When TaNi6Sn [P4/mmm] (+1% biaxial strain in the (110) plane) is calculated with DFT (LDA), the density of states within about 0.2 eV of the Fermi level is 0.586 states/eV per atom.